* monoclinic HfO2, F–Al defect pair (F(O)–Al(Hf)), charge +1, spin 1/2, on the O site with 3 Hf at a mean 2.08 Å, about C1 symmetry, nucleus: F with 2 Hf at 2.21 Å and 1 Al at 2.35 Å, part of the defect, 2.63 Å from the atom with the most spin: HSE06 (remark: a lower, rearranged state exists; in a test radical the isotropic part was over 25% off the all-electron value) principal ¹⁹F hyperfine value (smallest in size) -10.8 MHz, principal ¹⁹F hyperfine value (middle in size) -10.9 MHz, principal ¹⁹F hyperfine value (largest in size) 19.5 MHz, core-polarization part of the isotropic ¹⁹F hyperfine coupling -4.87 MHz